amorphous InGaZnO4 of low density (4.75 g/cm³), In atom (bonded to 5 O; 2.84 Å from the defect) at an O vacancy (charge +2; the missing O was bonded to 2 In and 1 Ga; nearest metals Ga at 2.0 Å, In at 2.4 Å, Zn at 2.8 Å, Ga at 2.8 Å and In at 2.8 Å) by LAK on r²SCAN geometries (remark: such values missed their lab check, which had only other elements; a learned potential made the glass; includes a lasting rearrangement of the glass) → ¹¹⁵In nuclear quadrupole coupling constant (C_Q) 357 MHz